DFT results

Q: What does r²SCAN+U give for BaNiTiO₄ in #1?
A: The mean atomic volume is 12.2 Å3/atom.